Simulation summary

Calculations on a neutral Si-on-Mg antisite in MgNiSi3 [I4mm] (25-atom cell, from the pure elements) with r2SCAN-L (remark: doubtful: it includes the strain energy of another functional's geometry) yield a ΔEf of 1.47 eV. With PBEsol, we obtain for the point defect Si_O (3-fold site) in lakargiite (calcium zirconate) (1 in 24) a total magnetization of the cell of 2 Bohr magnetons. With LDA, we obtain for orthorhombic Sc₂S₂BrI [Pmm2] (remark: doubtful: it includes the strain energy of another functional's geometry) a ΔEf of -1.97 eV/atom. Calculations on monoclinic WTaAs₃ [C2/m] with PBEsol yield a frequency of the lowest Γ-point optical mode (negative values denote imaginary frequencies) of 81.55 1/cm. With r2SCAN, we obtain for In2PAs [Cm] a ΔEf of -0.38 eV/atom. With PET-OMat-S (machine-learned potential), we obtain for Nb4Ni3PtSi8 [I-42m] a shear modulus (VRH average) of 79.50 GPa, an aggregate Young's modulus Y (VRH) of 205.1 GPa, a maximum zone-centre phonon frequency ω_max of the modelled cell of 386.6 1/cm, a mixing energy relative to NbNiSi₂ and NbPtSi₂ in the P4/nmm structure of -6.304 meV/atom, a Hill-averaged Poisson ratio of 0.290 and a polycrystalline longitudinal elastic wave velocity vl of 6.204 km s⁻¹. Calculations on Ga substituting for Si (site 2 of 2) in LaThPt4Si4 [C2/m] (1 in 12) with r2SCAN yield an electronic density of states near the Fermi level (within about 0.4 eV) of 0.468 states/eV per atom. With r2SCAN, we obtain for the point defect Sb_As in cubic Cu₃AsSe₄ [P4̄3m] (1 in 8) a lattice parameter a of 5.568 Å, an average distance from the dopant site to its 4 nearest neighbors of 2.614 Å and a volume change per atom of 0.644 %. Calculations on trigonal ZrNbCGe [P3̄m1] with r2SCAN yield a computed energy band gap of 0.00 eV. With DSH, we obtain for Se substituting for W (5-fold site) in La2W2O9 [P-1] (1 in 4) a computed largest Eg near the Fermi energy of 6.153 eV and a computed energy separation between the highest filled and lowest empty states of 6.153 eV. With HSEsol, we obtain for the point defect Be_Co in tetragonal Co₂ZrSi₂ [I4/mmm] (1 in 10) an electronic density of states near the Fermi level (within about 0.4 eV) of 0.310 states/eV per atom. Calculations on Au substituting for In in CuAu-ordered CuInS2 [P-4m2] (1 in 8) with SevenNet-0+D3(BJ) (machine-learned potential) yield an energy of substitution of 1.62 eV. Calculations on a (010)-oriented surface of monoclinic Si₂CGe [C2/m] (7.0 Å film) with r2SCAN yield an electronic density of states near the Fermi level (within about 0.2 eV) of 0.113 states/eV per atom. Calculations on Ni substituting for Ta in wolframite-type ScTaO4 [P2/c] (1 in 4) with HISS yield a computed largest Eg near the Fermi energy of 2.304 eV, a computed energy separation between the highest filled and lowest empty states of 0.700 eV, a total magnetization of the cell of 1 Bohr magnetons and a largest atomic spin magnetic moment of 0.458 Bohr magnetons. Calculations on monoclinic Cd₃Zn₃S₂Te₃Se [Pm] with Stillinger-Weber (force field) yield a speed of sound (shear waves, polycrystal) of 2.261 km s⁻¹ and a Debye temperature ΘD from the average sound velocity of 251.2 K. Calculations on the (100) surface of CoPdNi2 [I-4m2] (7.1 Å film) with PET-OMat-S (machine-learned potential) yield a γ_surf of 2.10 J/m^2. With LDA, we obtain for the point defect Pb_Al (13-fold site) in cubic Ti₆Pt₇Al₁₆ [Fm3̄m] (1 in 16) an electronic density of states near the Fermi level (within about 0.4 eV) of 0.362 states/eV per atom. With r2SCAN, we obtain for the (110) surface of Cr3Ru [P4/mmm] (6.0 Å film) (remark: doubtful) a computed energy band gap of 0.00 eV. When bulk Cr3Ru (Cr3Si type, Pm-3n) is measured, the band gap is 0 eV (a metal, no gap). Calculations on orthorhombic PtAlO₄ [Pmmm] with r2SCAN yield an electronic density of states near the Fermi level (within about 0.4 eV) of 0.497 states/eV per atom. With HISS, we obtain for the (010) surface of Cs2HOCl [P21/m] (9.3 Å film) an EA of 1.02 eV. With PBEsol, we obtain for the point defect S_Se (next to 1 Al and 2 In) in tetragonal CuIn₄AlSe₈ [P4̄2m] (12.5% S) a computed largest Eg near the Fermi energy of 0.306 eV and a computed energy separation between the highest filled and lowest empty states of 0.306 eV. Calculations on tetragonal BaMgBiF [P4/nmm] with PBEsol yield a frequency of the lowest Γ-point optical mode (negative values denote imaginary frequencies) of 58.34 1/cm. Calculations on the point defect Bi_Sn in cubic Ba₂ZrSnO₆ [Fm3̄m] (1 in 4) with MACE-MPA-0 (machine-learned potential) yield an energy of substitution of 2.62 eV. Calculations on the neutral point defect V_Ge (site 7 of 10) in trigonal SnGe₅ [P3m1] (48-atom cell) with r2SCAN yield a largest atomic spin magnetic moment of 0.000 Bohr magnetons.